DFT results

Calculations on cubic Na3SbSe4 [I-43m] (at 4.5 GPa) with HSE06@PBE yield a calculated lowest direct band-gap energy E_dir of 1.573 eV. Calculations on CdZnGeO₄ [P2/m] with DFT-PBEsol yield an onset energy of strong light absorption (abs. coeff. 10/μm) of 2.972 eV, a R(589 nm) of 17.81 %, a real part of the complex refractive index at 589 nm of 2.441, an absorption index k at 589 nm of 0.198, a real part of the complex refractive index at 193 nm of 2.248 and an absorption index k at 193 nm of 0.779. Calculations on Nb₂MoAl [Fm3̄m] with DFT-HSE06 yield an enthalpy of formation of -0.15 eV/atom. With PBEsol+DMFT, we obtain for Co₃Pt₂PdNi₂ [Pmmm] (-1.2% [001] uniaxial strain) a highest long-lived on-site d-electron moment in the paramagnetic (PM) phase of 1.560 μB, a maximum instantaneous local moment of a d shell of 1.880 μB and a quasiparticle mass enhancement factor m*/mb of 3.755. With BLYP, we obtain for Ni₇Pb [P6̄m2] (remark: doubtful: it includes the strain energy of another functional's geometry) an enthalpy of formation of 0.30 eV/atom. With DFT-PBEsol, we obtain for GaBP₂ [P3m1] (-0.8% equibiaxial strain in (112̄0)) a volume of 15.5 Å3/atom. With DFT-PBEsol, we obtain for Ag₂PtF₆ [P3̄m1] a volume of 12.6 Å3/atom. With DFT-PBEsol, we obtain for PbRhF₆ [R3̄] an enthalpy of formation of -1.86 eV/atom.